Computed values

ruthenium (No. 194), ordered alloy formed by replacing 1 out of every 16 Ru atoms with V, charge-neutral Ru₁₅V cell with P6̄m2 symmetry, under [0001] uniaxial tensile stress, remaining stresses zero by r²SCAN -> ΔV/V0 at 1% tensile strain 0.5 %, ΔV/V0 at 2.5% tensile strain 1.4 %, ΔV/V0 at 5% tensile strain 3.0 %, ΔV/V0 at 7.5% tensile strain 4.6 %, ΔV/V0 at 8.8% tensile strain 5.4 %, ΔV/V0 at 10% tensile strain 6.2 %
boron arsenide (No. 216), uniaxial tension along [100] superimposed on a constant hydrostatic tensile stress of 2 GPa, other stress components relaxed, stress and strain relative to the hydrostatic state by r²SCAN -> ΔV/V0 at 15% tensile strain 12.2 %, ΔV/V0 at 17.5% tensile strain 14.8 %, ΔV/V0 at 20% tensile strain 17.5 %, ΔV/V0 at 22.5% tensile strain 20.5 %, ΔV/V0 at 25% tensile strain 23.4 %, ΔV/V0 at 27.5% tensile strain 26.2 %
GeTe (R3m), polar rhombohedral structure, in uniaxial strain normal to (11-20), lateral lattice held by r²SCAN (remark: past the first instability in r2SCAN) -> ΔV/V0 at 24% tensile strain 24.0 %, ΔV/V0 at 27% tensile strain 27.0 %, ΔV/V0 at 30% tensile strain 30.0 %
molybdenum (No. 229), ordered alloy formed by replacing 1 out of every 16 Mo atoms with Ti, charge-neutral Mo₁₅Ti cell with Pm-3m symmetry, uniaxial tensile loading along [100], all other stress components relaxed to zero by r²SCAN -> ΔV/V0 at 1% tensile strain 0.5 %, ΔV/V0 at 2.5% tensile strain 1.2 %, ΔV/V0 at 5% tensile strain 2.4 %, ΔV/V0 at 7.5% tensile strain 3.6 %, ΔV/V0 at 10% tensile strain 4.7 %, ΔV/V0 at 12.5% tensile strain 5.4 %
TaSi2 (P6222), C40 structure, in shear on (0001) along [-12-10], other stresses relaxed by r²SCAN -> shear-induced dilatation at 20% shear strain 1.1 %, shear-induced dilatation at 20.5% shear strain 1.2 %, shear-induced dilatation at 21% shear strain 1.2 %, shear-induced dilatation at 21.4% shear strain 1.3 %, shear-induced dilatation at 21.9% shear strain 1.4 %, shear-induced dilatation at 22.8% shear strain 1.8 %
beryllium (No. 194), (101̄0)[1̄21̄0] shear loading, all other σij = 0 by r²SCAN -> shear-induced dilatation at 14.9% shear strain 0.5 %, shear-induced dilatation at 16.2% shear strain 0.5 %, shear-induced dilatation at 17.5% shear strain 0.4 %
molybdenum disilicide (No. 180), C40 phase, pure shear stress on the (0001) plane in the [1̄21̄0] direction by r²SCAN (remark: treated as a metal, though r2SCAN gives it a small gap) -> shear-induced dilatation at 19.8% shear strain 1.5 %, shear-induced dilatation at 20.6% shear strain 1.6 %, shear-induced dilatation at 21% shear strain 1.6 %, shear-induced dilatation at 21.4% shear strain 1.7 %, shear-induced dilatation at 21.9% shear strain 1.8 %, shear-induced dilatation at 22.8% shear strain 2.1 %
scandium nitride (No. 225), (110)[11̄0] shear loading, all other σij = 0 by r²SCAN -> shear-induced dilatation at 1.4% shear strain 0.0 %, shear-induced dilatation at 3.5% shear strain 0.2 %
germanium (No. 227), ordered alloy formed by replacing 1 out of every 16 Ge atoms with Pb, electrically neutral F4̄3m cell of Ge₁₅Pb, shear loading along [112̄] on (111), fully relaxed apart from the imposed shear by r²SCAN -> shear-induced dilatation at 1.4% shear strain 0.1 %, shear-induced dilatation at 3.5% shear strain 0.0 %, shear-induced dilatation at 7% shear strain 0.0 %, shear-induced dilatation at 10.5% shear strain 0.0 %, shear-induced dilatation at 14% shear strain -0.1 %, shear-induced dilatation at 17.5% shear strain -0.4 %
HfB2 (P6/mmm), AlB2-type structure, in shear on (10-10) along [-12-10], other stresses relaxed by r²SCAN -> shear-induced dilatation at 1.4% shear strain 0.0 %, shear-induced dilatation at 3.5% shear strain 0.1 %, shear-induced dilatation at 7% shear strain 0.4 %, shear-induced dilatation at 10.5% shear strain 0.9 %, shear-induced dilatation at 14% shear strain 1.6 %, shear-induced dilatation at 17.5% shear strain 2.6 %
aluminum nitride (No. 216), (111)[1̄1̄2] shear loading, all other σij = 0 by r²SCAN (remark: past the first instability in r2SCAN) -> shear-induced dilatation at 21% shear strain -0.8 %, shear-induced dilatation at 24.5% shear strain -1.1 %, shear-induced dilatation at 28% shear strain -1.4 %, shear-induced dilatation at 31.5% shear strain -1.9 %, shear-induced dilatation at 35% shear strain -2.5 %, shear-induced dilatation at 38.5% shear strain -3.3 %
tungsten (No. 229), ordered alloy formed by replacing 1 out of every 16 W atoms with Zn, charge-neutral W₁₅Zn cell with Pm-3m symmetry, uniaxial tensile loading along [100], all other stress components relaxed to zero by r²SCAN -> ΔV/V0 at 1% tensile strain 0.4 %, ΔV/V0 at 2.5% tensile strain 1.0 %, ΔV/V0 at 5% tensile strain 2.1 %, ΔV/V0 at 7.5% tensile strain 2.9 %, ΔV/V0 at 10% tensile strain 3.5 %, ΔV/V0 at 12.5% tensile strain 3.9 %
tungsten carbide (No. 187), WC prototype, [21̄1̄0] compression, all other stresses zero by r²SCAN -> dilatation ΔV/V0 at an applied compressive strain of 0.8% -0.5 %, dilatation ΔV/V0 at an applied compressive strain of 2% -1.2 %, dilatation ΔV/V0 at an applied compressive strain of 4% -2.4 %, dilatation ΔV/V0 at an applied compressive strain of 6% -3.7 %, dilatation ΔV/V0 at an applied compressive strain of 8% -4.9 %, dilatation ΔV/V0 at an applied compressive strain of 10% -6.4 %
indium phosphide (No. 216), ordered alloy formed by replacing 1 out of every 8 In atoms with Ge, charge-neutral In₇GeP₈ cell with F4̄3m symmetry, under [111] uniaxial tensile stress, remaining stresses zero by r²SCAN -> ΔV/V0 at 15% tensile strain 8.8 %, ΔV/V0 at 17.5% tensile strain 10.9 %, ΔV/V0 at 20% tensile strain 13.3 %
Ti2AlN (P63/mmc), MAX-phase structure, in tension along [2-1-10], other stresses relaxed by r²SCAN (remark: past the first instability in r2SCAN) -> ΔV/V0 at 20% tensile strain 11.2 %, ΔV/V0 at 22.5% tensile strain 12.5 %, ΔV/V0 at 25% tensile strain 13.1 %, ΔV/V0 at 26.2% tensile strain 13.2 %
nickel disilicide (No. 225), fluorite phase, (111)[112̄] shear deformation with the remaining strain components free to relax by r²SCAN -> shear-induced dilatation at 21% shear strain 1.4 %, shear-induced dilatation at 23.8% shear strain 2.1 %, shear-induced dilatation at 24.5% shear strain 2.3 %, shear-induced dilatation at 25.4% shear strain 2.6 %, shear-induced dilatation at 26.2% shear strain 3.1 %, shear-induced dilatation at 28% shear strain 4.0 %
Ni (Fm-3m), in tension along [111], other stresses relaxed by GGA-PBEsol -> ΔV/V0 at 1% tensile strain 0.5 %, ΔV/V0 at 2.5% tensile strain 1.4 %, ΔV/V0 at 5% tensile strain 3.0 %, ΔV/V0 at 7.5% tensile strain 4.7 %, ΔV/V0 at 10% tensile strain 6.4 %, ΔV/V0 at 12.5% tensile strain 8.2 %
aluminum antimonide (No. 216), (111)[11̄0] shear loading, all other σij = 0 by r²SCAN -> shear-induced dilatation at 21% shear strain -1.3 %, shear-induced dilatation at 24.5% shear strain -2.0 %, shear-induced dilatation at 28% shear strain -2.8 %, shear-induced dilatation at 31.5% shear strain -3.8 %, shear-induced dilatation at 35% shear strain -5.0 %
TiSi2 (P6222), C40 structure, in shear on (0001) along [01-10], other stresses relaxed by r²SCAN -> shear-induced dilatation at 21% shear strain -0.1 %, shear-induced dilatation at 23.5% shear strain 0.1 %, shear-induced dilatation at 24.5% shear strain 0.2 %, shear-induced dilatation at 25.4% shear strain 0.4 %, shear-induced dilatation at 26.2% shear strain 0.6 %, shear-induced dilatation at 28% shear strain 0.8 %
ruthenium monosilicide (No. 221), (110)[001] shear with a fixed superimposed hydrostatic pressure of 4 GPa, other stresses relaxed to their hydrostatic values, stress and strain in excess of the hydrostatic preload by r²SCAN (remark: past the first instability in r2SCAN) -> shear-induced dilatation at 35% shear strain 7.1 %
nickel monoaluminide (No. 221), (110)[001] shear with a fixed superimposed hydrostatic pressure of 4 GPa, other stresses relaxed to their hydrostatic values, stress and strain in excess of the hydrostatic preload by r²SCAN -> shear-induced dilatation at 1.4% shear strain 0.0 %, shear-induced dilatation at 3.5% shear strain 0.1 %, shear-induced dilatation at 7% shear strain 0.4 %, shear-induced dilatation at 10.5% shear strain 0.8 %, shear-induced dilatation at 14% shear strain 1.4 %, shear-induced dilatation at 17.5% shear strain 2.1 %
zinc sulfide (No. 216), (111)[112̄] shear loading, all other σij = 0 by r²SCAN -> shear-induced dilatation at 1.4% shear strain 0.0 %, shear-induced dilatation at 3.5% shear strain -0.1 %, shear-induced dilatation at 7% shear strain -0.2 %, shear-induced dilatation at 10.5% shear strain -0.3 %, shear-induced dilatation at 14% shear strain -0.6 %, shear-induced dilatation at 17.5% shear strain -0.9 %
Mo2C (Pbcn), ζ-Fe2N-type structure, axes a < c < b, in shear on (010) along [001], other stresses relaxed by r²SCAN -> shear-induced dilatation at 1.4% shear strain 0.0 %, shear-induced dilatation at 3.5% shear strain 0.1 %, shear-induced dilatation at 7% shear strain 0.2 %, shear-induced dilatation at 10.5% shear strain 0.5 %, shear-induced dilatation at 14% shear strain 0.9 %, shear-induced dilatation at 17.5% shear strain 1.2 %
titanium aluminide (No. 123), L1_0 structure, equibiaxial tension in the (001) plane, stress-free along the normal by r²SCAN (remark: run without spin, though a magnetic state lies lower at the highest stress; past the first instability in r2SCAN) -> volume strain εV at 8% in-plane biaxial strain 5.4 %, volume strain εV at 9% in-plane biaxial strain 5.3 %, volume strain εV at 10% in-plane biaxial strain 4.2 %
aluminum arsenide (No. 216), (110)[11̄0] shear loading, all other σij = 0 by r²SCAN -> shear-induced dilatation at 1.4% shear strain 0.0 %, shear-induced dilatation at 3.5% shear strain 0.0 %, shear-induced dilatation at 7% shear strain -0.1 %, shear-induced dilatation at 10.5% shear strain -0.3 %, shear-induced dilatation at 14% shear strain -0.6 %, shear-induced dilatation at 17.5% shear strain -1.0 %
silicon (No. 227), ordered alloy formed by replacing 1 out of every 16 Si atoms with Se, electrically neutral R3m cell of Si₁₅Se, shear loading along [112̄] on (111), fully relaxed apart from the imposed shear by r²SCAN (remark: the cell distorts with no load, and only one orientation of that was followed; a metastable form, as the cell has a lower one with no load) -> shear-induced dilatation at 1.4% shear strain 0.0 %, shear-induced dilatation at 3.5% shear strain 0.0 %, shear-induced dilatation at 7% shear strain -0.1 %, shear-induced dilatation at 8.8% shear strain -0.1 %, shear-induced dilatation at 10.5% shear strain -0.2 %, shear-induced dilatation at 11.4% shear strain -0.3 %
copper (No. 225), ordered alloy formed by replacing 1 out of every 16 Cu atoms with Bi, neutral Im-3m Cu₁₅Bi cell, [110] uniaxial tensile loading, all other stresses relaxed to zero by r²SCAN -> ΔV/V0 at 8.1% tensile strain 1.1 %, ΔV/V0 at 8.8% tensile strain 1.1 %, ΔV/V0 at 10% tensile strain 0.9 %
ZrN (Fm-3m), in tension along [110], other stresses relaxed by r²SCAN -> ΔV/V0 at 15% tensile strain 7.5 %, ΔV/V0 at 17.5% tensile strain 8.8 %, ΔV/V0 at 20% tensile strain 10.3 %
iron monoaluminide (No. 221), (110)[001] shear loading, all other σij = 0 by r²SCAN (remark: a lower, probably false magnetic state was set aside; run without spin, though a magnetic state lies lower at the highest stress) -> shear-induced dilatation at 1.4% shear strain 0.0 %, shear-induced dilatation at 3.5% shear strain 0.1 %, shear-induced dilatation at 7% shear strain 0.3 %, shear-induced dilatation at 10.5% shear strain 0.8 %, shear-induced dilatation at 14% shear strain 1.4 %
scandium trialuminide (No. 221), L12, hydrostatic tensile loading by r²SCAN (remark: past the first instability in r2SCAN) -> change in volume at 12% average linear strain 40.5 %, change in volume at 14% average linear strain 48.2 %, change in volume at 16% average linear strain 56.1 %, change in volume at 18% average linear strain 64.3 %, change in volume at 20% average linear strain 72.8 %
hafnium disilicide (No. 63), C49 (axes c < a < b), relaxed uniaxial tension in the [100] direction by r²SCAN (remark: past the first instability in r2SCAN) -> ΔV/V0 at 12.5% tensile strain 5.5 %, ΔV/V0 at 15% tensile strain 6.6 %, ΔV/V0 at 17.5% tensile strain 7.4 %, ΔV/V0 at 20% tensile strain 8.0 %, ΔV/V0 at 22.5% tensile strain 8.2 %, ΔV/V0 at 23.8% tensile strain 8.0 %